First-principles data

Calculations on Hf2InC (R3m) with r2SCAN-L yield a density of electronic states g(E) within roughly 0.2 eV on either side of the Fermi level of 0.236 states/eV per atom and an average Fermi velocity of 6.276 10⁵ m/s.
With MS-PBEl, we obtain for ordered GaAs₀.₂₅Sb₀.₇₅ (Amm2) a mean atomic volume of 27.8 Å³ per atom.
Calculations on ordered Ge₀.₆₂₅Si₀.₃₇₅ (Pm) (+3.6% equibiaxial strain in (001), other strain components zero) with DFT-PBEsol yield a lowest ω_opt(Γ) (< 0 if imaginary) of 64.86 1/cm.
With MACE-MPA-0 (machine-learned potential), we obtain for Mn₃Ge (Fm-3m) an E_form of -0.09 eV per atom.
Calculations on LuSi (Cmcm) (cell parameters taken from HfSi) with HISS yield a lowest ω_opt(Γ) (< 0 if imaginary) of 141.2 1/cm.
Calculations on FePdNi (I4mm) with DFT-PBEsol yield a density of electronic states g(E) within roughly 0.2 eV on either side of the Fermi level of 0.769 states/eV per atom, an average Fermi velocity of 3.970 10⁵ m/s, a spin polarization near the Fermi level of -55.88 %, a shear modulus (VRH average) of 86.18 GPa, a VRH Young's modulus of 226.9 GPa and a C11 of 345.7 GPa.
With DFT-PBEsol, we obtain for Ca₂Cd₂AsS₂Cl (Imm2) an electron effective mass of 0.16 m0.
Calculations on Ba₃Ca₃Bi₂SbH₃ (R32) (pressure: 4 GPa) with hybrid DFT (HSE06) yield a cell parameter a of 8.841 angstrom, a c-axis lattice parameter of 14.01 angstrom, a mass density of 5.646 g cm⁻³, a mean NN distance of 2.635 angstrom, a minimum distance from Sb to its nearest neighbors of 2.925 angstrom and a d_max from Sb to its first coordination shell of 2.925 angstrom.